{"formula": "methyl-terminated amorphous SiO2 with residual OH (2.8 Si-CH3 and 1.4 OH per nm²), a model of SiOCH", "case": "full inhibitor layer of benzoic acid (bound by PhCOOH + OH* → C7H5O2* + H2O), 1.45 nm² supercell, coverage of 0.7 molecules/nm²", "xc": "r2SCAN+rVV10", "remark": "another form might fill its gaps; one patch of a glass that a learned potential made; the slab may have a lower form; this layer may not form", "average O-Si distance in the surface bonds [Å]": 1.66, "mean net Bader charge of the largest adsorbed fragment per molecule [e]": -0.84, "Δμ per cell vs. the uninhibited surface (positive for positive end outward) [e Å]": 0.35}